Computed values

amorphous ternary oxide containing gallium and zinc in a mole ratio of 1 to 2, O atom (bonded to 2 Ga and 1 Zn; 3.49 Å from the defect) at an O vacancy (charge +2; the missing O was bonded to 4 Zn; nearest metals Zn at 2.2 Å, Zn at 2.6 Å, Zn at 3.0 Å, Ga at 3.1 Å and Zn at 3.2 Å); r2SCAN meta-GGA (remark: not checked against measurements; a learned potential made the glass; without the cell's charged background, about 0.2 eV higher per unit of positive charge; with the core hole its sign may differ); initial-state O 1s binding energy relative to the average for oxygen in the defect-free film -0.07 eV; initial-state O 1s core-level binding energy shift relative to the same atom in the defect-free structure -0.16 eV
CdTe (F-43m), N_Te at the ISF on the (111) plane, in the q = -1 charge state; r2SCAN meta-GGA (remark: not checked against measurements); dopant segregation energy at the site closest to the fault plane, taken from the side of the polar fault with the lower dopant energy, negative values meaning segregation is favored 0.031 eV; dopant segregation energy at the most favorable site near the fault, taken from the side of the polar fault with the lower dopant energy, negative values meaning segregation is favored 0.015 eV
Si (Fd-3m), in shear on (001) along [100], other stresses relaxed; r2SCAN meta-GGA (remark: past the first instability in r2SCAN); smallest silicon–silicon separation at maximum stress between atoms that were neighbours at zero strain 2.31 Å; max. Si-Si interatomic distance at max. stress (zero-strain neighbor list) 2.43 Å
AuPb3 (I-42m), structure optimized with r2SCAN; PBEsol + Boltzmann transport with a constant relaxation time (remark: the same calculation in r2SCAN missed its lab check on Hall coefficients for a constant mean free path; a component's sign depends on the scattering that is assumed); weak-field ordinary Hall coefficient at 295 K with the magnetic field along the a axis 2.65 ×10⁻¹⁰ m³/C; ordinary Hall coefficient R_0 in the low-field limit (T = 295 K, H ∥ c, negative for electrons) 2.46 ×10⁻¹⁰ m³/C; direction-averaged ordinary low-field Hall coefficient R_H at 295 K (negative for electrons) 2.58 ×10⁻¹⁰ m³/C
HfCp(NMe2)3 adsorbed on a free monolayer of MoS2, coverage 0.72 per nm², intact; r²SCAN+rVV10; Bader charge on the adsorbate (net, positive for electron loss) 0.04 e; shift in the local vacuum level above the surface upon adsorption -0.23 eV
HfI4 adsorbed on clean Ge(100)-(2×2), primitive cell, buckled dimers, molecular adsorbate, areal density 0.78 nm⁻²; rev-vdW-DF2//r²SCAN+rVV10 (remark: the same calculation in r2SCAN+rVV10 missed its lab check); adsorption energy (negative if bound) -1.66 eV
substitutional nitrogen impurity (N_O) in an amorphous oxide of In and Zn in the atomic ratio 1:1, O site, defect-free cell: d(O–Zn) = 1.95, 2.08 Å, d(O–In) = 2.07, 2.14 Å; HSE06 hybrid DFT (remark: a learned potential made the glass; not checked against measurements, and a related check on crystals missed; one site in one model); O vacancy filling energy relative to ½N2 (q = 0 empty, q = -1 filled, E_F at the CBM, negative if exothermic) 0.76 eV; O vacancy filling energy relative to ½N2 (q = +2 empty, q = -1 filled, E_F at the CBM, negative if exothermic) 0.63 eV
HfSe2/Ga2Se3 heterobilayer with polar α-In2Se3-type Ga2Se3, commensurate 1×1 on 1×1 cell with the polar layer strained, on reversal of that layer's dipole to point toward HfSe2 instead of away; rev-vdW-DF2 (remark: not checked against measurements; rough, as the gap is nearly or fully closed); energy change per unit area 0.64 meV Å⁻²; change in valence band offset (HfSe2 VBM minus polar-layer VBM) -0.800 eV; CBO change (HfSe2 minus polar layer) -0.698 eV; change in the site-averaged electrostatic potential difference (HfSe2 minus polar layer) 0.803 V
NiCp(NO) adsorbed on Al/Ni-terminated NiAl(110); RPBE//rev-vdW-DF2 (remark: the same calculation in rev-vdW-DF2 missed its lab check on binding energies); adsorption free energy in the harmonic approximation at 200 °C and 10 Pa 0.76 eV; adsorption free energy in the harmonic approximation at 300 °C and 10 Pa 1.04 eV; adsorption free energy in the harmonic approximation at 400 °C and 10 Pa 1.31 eV
gaseous RuCl4, name: ruthenium tetrachloride; r²SCAN-D4//ωB97X-D3(BJ) (remark: not checked against measurements; a ground state's spin is unsure); ionization energy without geometry relaxation 9.20 eV; adiabatic ionization energy (AIE) 9.21 eV; vertical EA 2.71 eV; EA_ad 4.01 eV
one He atom on free-standing graphene with a six-atom hole (one ring) whose 6 rim atoms each carry one H, at the transition state for passing through; r²SCAN+rVV10; E_def(sheet) 0.05 eV; net magnetic moment 0.00 Bohr magnetons
ZnO, point defect Ge_Zn, +2 charge state, 1 × 10²⁰ defects per cm³, excluding phonon scattering by free carriers; PBEsol (partly with r²SCAN force constants) + T-matrix and Boltzmann transport (remark: the same calculation in r2SCAN missed its lab check on dopants that give free carriers; the defect's scattering is probably a little low); average phonon-defect scattering rate at 1.5 THz due to force-constant changes only 1.3 ns⁻¹; average phonon-defect scattering rate at 2 THz due to force-constant changes only 4.6 ns⁻¹; average phonon-defect scattering rate at 3 THz due to force-constant changes only 41 ns⁻¹; average phonon-defect scattering rate at 4 THz due to force-constant changes only 46 ns⁻¹